[r2SCAN meta-GGA] scandium palladium sulfide (Sc₂PdS) (Cmcm, No. 63): mean Bader charge (Sc) = 1.62 e, mean Bader charge (Pd) = -1.64 e, mean Bader charge (S) = -1.60 e
[r2SCAN meta-GGA] intermetallic SrMgZn₂In (Imm2, No. 44): mean Bader charge (Sr) = 1.34 e, mean Bader charge (Mg) = 1.41 e, mean Bader charge (Zn) = -0.78 e, mean Bader charge (In) = -1.18 e
[r²SCAN+rVV10] Dy₁₂C₆I₁₇ (C2/c, No. 15): mean Bader charge (Dy) = 1.71 e, mean Bader charge (C) = -1.46 e, mean Bader charge (I) = -0.69 e
[r2SCAN meta-GGA] Sr3UN4 (P2/c): mean Bader charge (Sr) = 1.44 e, mean Bader charge (U) = 2.45 e, mean Bader charge (N) = -1.69 e
[r2SCAN meta-GGA] Y2Mg3Cu (P63/mmc): mean Bader charge (Y) = 1.16 e, mean Bader charge (Cu) = -3.05 e
[r2SCAN meta-GGA] PdAsS (Pmn21): mean Bader charge (Pd) = 0.15 e, mean Bader charge (As) = 0.42 e, mean Bader charge (S) = -0.56 e
[r²SCAN+rVV10] chromium vanadium sulfide (CrVS₄) (P-6m2, No. 187): mean Bader charge (Cr) = 1.30 e, mean Bader charge (V) = 1.51 e, mean Bader charge (S) = -0.70 e
[r2SCAN meta-GGA] Nb₂V₄Si₃C₃ (C2/c, No. 15): mean Bader charge (Nb) = 1.42 e, mean Bader charge (V) = 1.23 e, mean Bader charge (Si) = -0.82 e, mean Bader charge (C) = -1.76 e
[r2SCAN meta-GGA] intermetallic Sc₃Mg₂Cu₃ (Immm, No. 71): mean Bader charge (Sc) = 1.44 e, mean Bader charge (Mg) = 0.54 e, mean Bader charge (Cu) = -1.80 e
[r²SCAN+rVV10] MgIn12Bi7 (R-3): mean Bader charge (Mg) = 1.44 e, mean Bader charge (In) = 0.16 e, mean Bader charge (Bi) = -0.49 e
[r2SCAN meta-GGA] YAg3F7 (Cm): mean Bader charge (Ag) = 0.98 e, mean Bader charge (Y) = 2.39 e, mean Bader charge (F) = -0.76 e
[r2SCAN meta-GGA] Li7NbO6 (R3): mean Bader charge (Li) = 0.88 e, mean Bader charge (Nb) = 2.82 e, mean Bader charge (O) = -1.50 e
[r2SCAN meta-GGA] Rh2Ge3 (C2/m): mean Bader charge (Rh) = -0.51 e, mean Bader charge (Ge) = 0.34 e
[r2SCAN meta-GGA] Ta2NbGa (P4/mmm): mean Bader charge (Ta) = 0.31 e, mean Bader charge (Nb) = 0.17 e, mean Bader charge (Ga) = -0.78 e
[r2SCAN meta-GGA] ordered AgTe₀.₅S₀.₅ (C2, No. 5): mean Bader charge (Ag) = 0.34 e, mean Bader charge (Te) = -0.05 e, mean Bader charge (S) = -0.64 e
[r²SCAN+U] Sr3Fe2O5 (Immm): mean Bader charge (Sr) = 1.56 e, mean Bader charge (Fe) = 1.24 e, mean Bader charge (O) = -1.43 e
[r²SCAN+rVV10] cesium yttrium neptunium sulfide (Cs₄YNp₃S₈) (R-3m, No. 166): mean Bader charge (Cs) = 0.78 e, mean Bader charge (Y) = 2.03 e, mean Bader charge (Np) = 1.88 e, mean Bader charge (S) = -1.35 e
[r2SCAN meta-GGA] La3Ir4Ga2 (C2/m): mean Bader charge (La) = 1.48 e, mean Bader charge (Ir) = -1.25 e, mean Bader charge (Ga) = 0.28 e
[r2SCAN meta-GGA] W3Al2Si4 (C2): mean Bader charge (W) = -0.62 e, mean Bader charge (Al) = 1.94 e, mean Bader charge (Si) = -0.50 e
[r²SCAN+rVV10] ReH₆Cl₁₂ (P-1, No. 2): mean Bader charge (Re) = 2.13 e, mean Bader charge (H) = 0.36 e, mean Bader charge (Cl) = -0.36 e
[r2SCAN meta-GGA] intermetallic WCr₄Pt (F-43m, No. 216): mean Bader charge (W) = 0.16 e, mean Bader charge (Cr) = 0.28 e, mean Bader charge (Pt) = -1.28 e
[r²SCAN+rVV10] C₆H₁₆Cl₂N₄O₁₀ (P2₁/c, No. 14): mean Bader charge (C) = 0.75 e, mean Bader charge (H) = 0.29 e, mean Bader charge (O) = -1.09 e, mean Bader charge (N) = -1.22 e, mean Bader charge (Cl) = 3.31 e
[r2SCAN meta-GGA] intermetallic Hf₃Pd₂Zn (P4mm, No. 99): mean Bader charge (Hf) = 1.03 e, mean Bader charge (Pd) = -1.28 e, mean Bader charge (Zn) = -0.34 e
[r²SCAN+rVV10] Ba₆PSe₂Br₃ (C2/m, No. 12): mean Bader charge (Ba) = 1.30 e, mean Bader charge (P) = -1.99 e, mean Bader charge (Se) = -1.52 e, mean Bader charge (Br) = -0.93 e
[r2SCAN meta-GGA] erbium nickel phosphide (ErNiP) (P6₃/mmc, No. 194): mean Bader charge (Er) = 1.71 e, mean Bader charge (Ni) = -0.48 e, mean Bader charge (P) = -1.23 e
[r2SCAN meta-GGA] intermetallic FeIr₃ (Pmmm, No. 47): mean Bader charge (Fe) = 0.77 e, mean Bader charge (Ir) = -0.26 e
[r2SCAN meta-GGA] intermetallic La₃PtGa₃ (Imm2, No. 44): mean Bader charge (La) = 1.36 e, mean Bader charge (Pt) = -1.56 e, mean Bader charge (Ga) = -0.84 e
[r²SCAN+rVV10] Tl3Re2OBr10 (I4/mmm): mean Bader charge (Tl) = 0.75 e, mean Bader charge (Re) = 1.74 e, mean Bader charge (O) = -0.92 e, mean Bader charge (Br) = -0.48 e
[r2SCAN meta-GGA] La₂Pt₃Ge₄Si (P-4m2, No. 115): mean Bader charge (La) = 1.62 e, mean Bader charge (Pt) = -1.23 e, mean Bader charge (Ge) = 0.15 e, mean Bader charge (Si) = -0.16 e
[r2SCAN meta-GGA] intermetallic Zr₅ZnAl₄ (P4/mmm, No. 123): mean Bader charge (Zr) = 0.81 e, mean Bader charge (Zn) = -0.98 e, mean Bader charge (Al) = -0.77 e
[r²SCAN+rVV10] ordered LaSe₀.₂S₀.₈ (Immm, No. 71): mean Bader charge (La) = 1.57 e, mean Bader charge (Se) = -1.51 e, mean Bader charge (S) = -1.58 e
[r²SCAN+rVV10] barium aluminum arsenide (Ba₃Al₂As₄) (C2/c, No. 15): mean Bader charge (Ba) = 1.35 e, mean Bader charge (Al) = 1.96 e, mean Bader charge (As) = -1.99 e